Calculated properties

Calculations on W2MoSi4Ge2 (#5) (-1.2% biaxial strain in the (001) plane) with DFT-PBE yield a lattice constant a of 4.628 Å, a lattice constant b of 8.054 Å, a lattice constant c of 6.756 Å, a density of 9.513 g/cm³, a mean distance to the nearest neighbour of 2.595 Å and a shortest distance from W to its first shell of neighbours of 2.603 Å.
With PET-OMat-S (machine-learned potential), we obtain for HfSiC2 (#115) a shear modulus (Hill average) of 27.50 GPa, a Young's modulus (Hill average) of 78.24 GPa, an elastic constant C11 of 307.0 GPa, an elastic constant C12 of 58.60 GPa, an elastic constant C13 of 126.8 GPa and an elastic constant C33 of 280.7 GPa.
With DFT-PBE, we obtain for In3GaP4 (Cm) a mean electron effective mass of 0.06 electron masses.
Calculations on SbTaS4 (#187) with DFT (LDA) yield an elastic constant C33 of 58.89 GPa and an elastic constant C44 of 4.41 GPa.